Simulation summary

Within r²SCAN+rVV10 shifted to the HSE06 gap, KSnBr₃ (potassium tin tribromide) in Cmcm is found to have an absorption threshold for vertical transitions at α = 1 μm⁻¹ of 2.94 eV, a calculated optical absorption onset relative to E_g of 0.21 eV, an absorption threshold for vertical transitions at α = 10 μm⁻¹ of 3.23 eV, a coefficient of direct absorption for 589 nm light of 0.00 per μm and a η_max of an ideal 0.5 μm thick solar cell (direct transitions only) of 4.9 %.
KDyMgCl6 in P-31c was studied in r²SCAN+rVV10 shifted to the HSE06 gap (remark: 4f levels left out), where its absorption threshold for vertical transitions at α = 1 μm⁻¹ equals 6.84 eV, its calculated optical absorption onset relative to E_g equals 0.08 eV, its absorption threshold for vertical transitions at α = 10 μm⁻¹ equals 6.94 eV, its coefficient of direct absorption for 589 nm light equals 0.00 per μm and its η_max of an ideal 0.5 μm thick solar cell (direct transitions only) equals 0.0 %.
Tl₂BiAuBr₆ in P1 was studied in r²SCAN+rVV10 shifted to the HSE06 gap, where its absorption threshold for vertical transitions at α = 1 μm⁻¹ equals 3.39 eV, its calculated optical absorption onset relative to E_g equals 0.29 eV, its absorption threshold for vertical transitions at α = 10 μm⁻¹ equals 3.75 eV, its coefficient of direct absorption for 589 nm light equals 0.00 per μm and its η_max of an ideal 0.5 μm thick solar cell (direct transitions only) equals 1.9 %.
Within r²SCAN+U shifted to the HSE06 gap, Sm₂CoMnO₆ in P2₁/c (remark: 4f levels left out) is found to have an absorption threshold for vertical transitions at α = 1 μm⁻¹ of 3.02 eV, a calculated optical absorption onset relative to E_g of 0.44 eV, an absorption threshold for vertical transitions at α = 10 μm⁻¹ of 3.06 eV, a coefficient of direct absorption for 589 nm light of 0.00 per μm and a η_max of an ideal 0.5 μm thick solar cell (direct transitions only) of 3.6 %.
C₁₈H₁₀F₂N₂O in P1̄ was studied in r²SCAN+rVV10 shifted to the HSE06 gap, where its absorption threshold for vertical transitions at α = 1 μm⁻¹ equals 3.78 eV, its calculated optical absorption onset relative to E_g equals 0.01 eV, its absorption threshold for vertical transitions at α = 10 μm⁻¹ equals 3.80 eV, its coefficient of direct absorption for 589 nm light equals 0.00 per μm and its η_max of an ideal 0.5 μm thick solar cell (direct transitions only) equals 0.3 %.
Within r²SCAN shifted to the HSE06 gap, Li₂RaMg(PO₄)₂ in P3̄ is found to have an absorption threshold for vertical transitions at α = 1 μm⁻¹ of 8.21 eV, a calculated optical absorption onset relative to E_g of 1.06 eV, an absorption threshold for vertical transitions at α = 10 μm⁻¹ of 8.60 eV, a coefficient of direct absorption for 589 nm light of 0.00 per μm and a η_max of an ideal 0.5 μm thick solar cell (direct transitions only) of 0.0 %.
Within r²SCAN shifted to the HSE06 gap, LiAc₂SbO₆ in C2/m is found to have an absorption threshold for vertical transitions at α = 1 μm⁻¹ of 6.01 eV, a calculated optical absorption onset relative to E_g of 0.36 eV, an absorption threshold for vertical transitions at α = 10 μm⁻¹ of 6.40 eV, a coefficient of direct absorption for 589 nm light of 0.00 per μm and a η_max of an ideal 0.5 μm thick solar cell (direct transitions only) of 0.0 %.
K₂MnGeCl₆ in P1̄ was studied in r²SCAN+U+rVV10 shifted to the HSE06 gap, where its absorption threshold for vertical transitions at α = 1 μm⁻¹ equals 3.96 eV, its calculated optical absorption onset relative to E_g equals 0.21 eV, its absorption threshold for vertical transitions at α = 10 μm⁻¹ equals 4.29 eV, its coefficient of direct absorption for 589 nm light equals 0.00 per μm and its η_max of an ideal 0.5 μm thick solar cell (direct transitions only) equals 0.1 %.
Within r²SCAN+U shifted to the HSE06 gap, Sr(VO)₂(AsO₄)₂ in P2₁2₁2₁ is found to have an absorption threshold for vertical transitions at α = 1 μm⁻¹ of 2.97 eV, a calculated optical absorption onset relative to E_g of 0.03 eV, an absorption threshold for vertical transitions at α = 10 μm⁻¹ of 3.47 eV, a coefficient of direct absorption for 589 nm light of 0.00 per μm and a η_max of an ideal 0.5 μm thick solar cell (direct transitions only) of 4.0 %.
RbLiBeH₄ in P2₁/m was studied in r²SCAN shifted to the HSE06 gap, where its absorption threshold for vertical transitions at α = 1 μm⁻¹ equals 6.08 eV, its calculated optical absorption onset relative to E_g equals 0.07 eV, its absorption threshold for vertical transitions at α = 10 μm⁻¹ equals 6.27 eV, its coefficient of direct absorption for 589 nm light equals 0.00 per μm and its η_max of an ideal 0.5 μm thick solar cell (direct transitions only) equals 0.0 %.
Rb₃Tl₂Br₅ in C2/m was studied in r²SCAN+rVV10 shifted to the HSE06 gap, where its absorption threshold for vertical transitions at α = 1 μm⁻¹ equals 4.22 eV, its calculated optical absorption onset relative to E_g equals 0.04 eV, its absorption threshold for vertical transitions at α = 10 μm⁻¹ equals 4.56 eV, its coefficient of direct absorption for 589 nm light equals 0.00 per μm and its η_max of an ideal 0.5 μm thick solar cell (direct transitions only) equals 0.0 %.
Within r²SCAN+rVV10 shifted to the HSE06 gap, C13H9N3O2 in P21 is found to have an absorption threshold for vertical transitions at α = 1 μm⁻¹ of 2.86 eV, a calculated optical absorption onset relative to E_g of 0.12 eV, an absorption threshold for vertical transitions at α = 10 μm⁻¹ of 3.14 eV, a coefficient of direct absorption for 589 nm light of 0.00 per μm and a η_max of an ideal 0.5 μm thick solar cell (direct transitions only) of 5.7 %.